{"compound": "reaction OH* → H* + O* on Ni/Si-terminated NiSi(010) (axes b < a < c)", "method": "rev-vdW-DF2", "remark": "this method missed its lab check", "activation energy (Ea) relative to the adsorbed reactant state [eV]": 1.01}
{"compound": "amorphous oxide of In and Zn in the atomic ratio 1:1", "system": "In atom (bonded to 5 O; 2.46 Å from the defect) at an O vacancy holding one H (charge -1; as H on metal; the missing O was bonded to 3 In and 1 Zn; nearest metals In at 1.7 Å, In at 2.3 Å, In at 2.5 Å, In at 2.5 Å and Zn at 3.5 Å)", "method": "HSE06 on r2SCAN geometries", "remark": "such values missed their lab check, which had only other elements; a learned potential made the glass; it may ionize in a larger cell; metals trap two of the electrons, and in HSE06 such forms are almost never as stable as charge +1; the sign means little, as η is near 1", "¹¹⁵In nuclear quadrupole coupling constant (C_Q) [MHz]": 164}